Ag(001) on Zr-ended SrZrO3(010) (orthorhombic perovskite structure)
functional: r²SCAN+rVV10
remark: this method failed a lab check: a work of adhesion's change between two substrates
interface separation energy: 0.970 J/m2
adhesion work (no more than twice the surface energy of the metal): 0.965 J/m2
θ$_{c}$: 105 °

TiC (100)/NaBr (100) interface
functional: r²SCAN+rVV10
remark: this method failed a lab check: work of separation
work of separation per unit area: 0.322 J/m2

NaBr (100)/PrSF (001) interface
functional: r²SCAN+rVV10
work of separation per unit area: 0.683 J/m2
shortest distance across the interface: 2.73 angstrom
interface dipole potential: -1.30 eV

P63/mmc YSF(10-10) on Pnma CsPbBr3(010)
functional: r²SCAN+rVV10
work of separation per unit area: 0.436 J/m2
shortest distance across the interface: 2.59 angstrom
interface dipole potential: 0.0330 eV

NaI (100)/Li$_{2}$CN$_{2}$ (213) interface, coincidence cell 2
functional: r²SCAN+rVV10
work of separation per unit area: 0.324 J/m2
shortest distance across the interface: 2.39 angstrom
interface dipole potential: 0.00716 eV

Ca$_{2}$Si (100)/SrCaSi (100) interface
functional: r²SCAN+rVV10
work of separation per unit area: 1.64 J/m2
shortest distance across the interface: 3.04 angstrom
interface dipole potential: 0.389 eV

P42/mnm Ti2N(110) on P63mc AlN(11-20)
functional: r²SCAN+rVV10
remark: this method failed a lab check: work of separation
work of separation per unit area: 2.70 J/m2

Pna21 MgSiN2(010) on F-43m BN(110)
functional: r²SCAN+rVV10
work of separation per unit area: 1.15 J/m2
shortest distance across the interface: 1.41 angstrom
interface dipole potential: -1.80 eV

P213 RhSi(100) on P42/mnm SnO2(100), fit 3
functional: r²SCAN+rVV10
remark: this method failed a lab check: work of separation
work of separation per unit area: 1.65 J/m2

P41212 SiO2(101) on P-3m1 HfS2(0001)
functional: r²SCAN+rVV10
work of separation per unit area: 0.741 J/m2
shortest distance across the interface: 1.86 angstrom
interface dipole potential: 0.361 eV

RuO$_{2}$ (110)/hexagonal La (0001) interface
functional: r²SCAN+rVV10
work of separation per unit area: 4.94 J/m2
shortest distance across the interface: 2.23 angstrom
contact potential difference: 2.22 eV

KF (100)/BaO (100) interface
functional: r²SCAN+rVV10
work of separation per unit area: 0.771 J/m2
shortest distance across the interface: 2.75 angstrom
interface dipole potential: -0.222 eV

Mo (110) on tetragonal zirconia-structured HfO$_{2}$ (001)
functional: r²SCAN+rVV10
remark: this method failed a lab check: a work of adhesion's change between two substrates
interface separation energy: 2.12 J/m2
adhesion work (no more than twice the surface energy of the metal): 2.12 J/m2
θ$_{c}$: 112 °

Ti (0001)/SrS (100) interface, coincidence cell 2
functional: r²SCAN+rVV10
remark: this method failed a lab check: work of separation
work of separation per unit area: 1.15 J/m2

Ir(001) on ZrO2-ended BaZrO3(001) (cubic perovskite structure)
functional: r²SCAN+rVV10
remark: this method failed a lab check: a work of adhesion's change between two substrates
interface separation energy: 1.88 J/m2
adhesion work (no more than twice the surface energy of the metal): 1.88 J/m2
θ$_{c}$: 118 °

I4/mcm Hf2Si(101) on F-43m ZnS(110)
functional: r²SCAN+rVV10
remark: this method failed a lab check: work of separation
work of separation per unit area: 2.05 J/m2

NaH (100)/Ca$_{3}$BiN (110) interface, coincidence cell 2
functional: r²SCAN+rVV10
work of separation per unit area: 0.399 J/m2
shortest distance across the interface: 2.33 angstrom
interface dipole potential: -0.319 eV

Na$_{2}$S (111)/SnS (100) interface
functional: r²SCAN+rVV10
work of separation per unit area: 0.353 J/m2
shortest distance across the interface: 2.98 angstrom
interface dipole potential: -1.17 eV

trigonal Si$_{3}$N$_{4}$ (10$\bar{1}$0)/WS$_{2}$ (0001) interface
functional: r²SCAN+rVV10
work of separation per unit area: 0.628 J/m2
shortest distance across the interface: 2.33 angstrom
interface dipole potential: 1.03 eV

F-43m AlSb(110) on F-43m CuI(110)
functional: r²SCAN+rVV10
work of separation per unit area: 0.894 J/m2
shortest distance across the interface: 2.48 angstrom
interface dipole potential: 0.257 eV

Sr (0001)/TiW (111) [bcc (111)] interface
functional: r²SCAN+rVV10
work of separation per unit area: 2.43 J/m2
shortest distance across the interface: 3.34 angstrom
contact potential difference: -1.86 eV

Fm-3m LiCl(100) on Fm-3m MnS(100)
functional: r²SCAN+rVV10
work of separation per unit area: 0.745 J/m2
shortest distance across the interface: 2.55 angstrom
interface dipole potential: -0.605 eV

RuAl (100)/AlN (10$\bar{1}$0) interface
functional: r²SCAN+rVV10
remark: this method failed a lab check: work of separation
work of separation per unit area: 3.02 J/m2

Zr$_{3}$Te (100)/LiF (100) interface
functional: r²SCAN+rVV10
remark: this method failed a lab check: work of separation
work of separation per unit area: 0.495 J/m2